| formula | case | theory | remark | result |
|---|---|---|---|---|
| SiO2(101) (α-cristobalite, 4.9 single silanols/nm²) | band of the bend of OH bonded to In (mixed with the torsion of OH bonded to Si; the higher in wavenumber of 2 such; one mode per cell) at the reacting site after the step In-O-H* + HfCl4 → In-O-HfCl3* + HCl (earlier: InMe3 binds at O-H and loses Me as CH4, then H2O replaces the grafted group's Me with OH, releasing CH4 (twice)), lateral cell size 1.6 nm² | rev-vdW-DF2 | not checked against measurements; the product may have lower forms | IR band intensity per simulation cell (electric field along the surface normal) 24 km/mol |
| a free-standing (101) film of 5 cation layers cut from tetragonal (P42/nmc) HfO2 | indexed on a 3.6 × 3.6 × 5.2 Å cell, with 4 × (O replaced by NH) on each face per 45 Å² cell | one-shot HSE06 on r²SCAN+rVV10 orbitals and geometries | not checked against measurements; the bare film is only metastable; it may have no barrier to the lower form; only metastable | surface functionalization energy per O replaced by NH (from the bare film, reactant NH3, byproduct H2O, negative if downhill) 1.055 eV |